DFT results

formula, symmetry, system, functional, result
Ca₃MgTe₄, No. 164, -, r2SCAN+rVV10, magnetic moment 0.00 μB per atom
InAl₄Sb₅, No. 44, -, r2SCAN+rVV10, static permittivity that screens a point charge 12.3
ThHf2ZrN4, R-3m, -, DFT (r2SCAN), bulk modulus 237 GPa
Zr₃₆Cd₁₈N₁₉, No. 156, "neutral nitrogen vacancy (VN), N-rich", DFT (r2SCAN), formation energy 0.70 eV